Simulation summary

Calculations on a surface Al atom (bonded to 6 O; 1.7 Å below the adsorbate-free surface's top heavy atom) beside reacted HBr (split into Br (on Al) and H (on O)) on hydroxylated (1-102) surface of α-Al₂O₃ with OH coverages of 4.1 nm⁻² (terminal) and 4.1 nm⁻² (bridging) (at a coverage of 0.82/nm²) with r2SCAN ΔSCF on r2SCAN+rVV10 geometries (remark: its lab check passed, but had no case like this; its calibration, in a metal, may not carry over; other products may be lower) yield a core-level Al 2p3/2 binding energy (from the vacuum level of the adsorbate-free surface, calibrated to one measured line) of 79.26 eV.

Calculations on a surface Al atom (bonded to 4 N; 0.1 Å above the adsorbate-free surface's top heavy atom) beside reacted F2 (split into 2 × F (on Al)) on clean AlN(10-10) slab (at a coverage of 1.08/nm²) with PBEsol ΔSCF on r2SCAN+rVV10 geometries (remark: its lab check passed, but had no case like this; its calibration, in a metal, may not carry over; other products may be lower) yield a core-level Al 2p3/2 binding energy (from the vacuum level of the adsorbate-free surface, calibrated to one measured line) of 78.26 eV.

With PBEsol ΔSCF on r2SCAN+rVV10 geometries, we obtain for a surface Al atom (bonded to 9 Al, and to Ti of the adsorbate; 0.1 Å below the adsorbate-free surface's top heavy atom; one of 2 alike) beside the adsorbed product of the step TiCl4 → TiCl3* + Cl* on Al(111) (clean surface) (at a coverage of 0.91/nm²) (remark: its lab check passed, but had no case like this; the product may have lower forms) a core-level Al 2p3/2 binding energy (from the Fermi level, calibrated to one measured line) of 72.42 eV and a core-level Al 2p3/2 binding-energy shift (relative to the substrate's own line) of -0.22 eV.

Calculations on an Al atom (bonded to 3 Cl, and to O of the surface) of intact adsorbed AlCl3 on hydroxylated anatase TiO₂(001) slab with 4.7 terminally bound OH per nm² of surface (at a coverage of 0.78/nm²) with HSE06 ΔSCF on r2SCAN+rVV10 geometries (remark: its lab check passed, but had no case like this; the real surface's full reconstruction is left out; its calibration, in a metal, may not carry over) yield a core-level Al 2p3/2 binding energy (from the vacuum level of the adsorbate-free surface, calibrated to one measured line) of 80.21 eV.

Calculations on an Al atom (in CH3AlCl; bonded to C and Cl, and to Ge of the surface) of reacted AlMe2Cl (split into CH3AlCl (on Ge and Si) and CH3 (on Si)) on bare Si0.5Ge0.5(100), with buckled dimers (p(2×2)) (coverage 0.82 per nm²) with HSE06 ΔSCF on r2SCAN+rVV10 geometries (remark: its lab check passed, but had no case like this; one random arrangement of the alloy; its calibration, in a metal, may not carry over; other products may be lower) yield a core-level Al 2p3/2 binding energy (from the vacuum level of the adsorbate-free surface, calibrated to one measured line) of 79.25 eV.

Calculations on an Al atom (bonded to 3 N, and to O of the surface) of intact adsorbed Al(NEt2)3 on low-cristobalite SiO₂ (101) facet terminated by single silanols at 4.9/nm² (at a coverage of 0.61/nm²) with PBEsol ΔSCF on r2SCAN+rVV10 geometries (remark: its lab check passed, but had no case like this; its calibration, in a metal, may not carry over; at best metastable, as a reacted form is lower) yield a core-level Al 2p3/2 binding energy (from the vacuum level of the adsorbate-free surface, calibrated to one measured line) of 78.90 eV.